DFT results

compound; symmetry; system; method; remark; average DOS within approximately ±0.2 eV of the Fermi level [states/eV per atom]
La2Mg(0 0 1) surface; Cmcm, #63; 11.4-Å-thick slab; HSE12s; doubtful: the cells may differ in a second way, such as a distortion that only some of them made, so their differences needn't come from the stated change; 0.965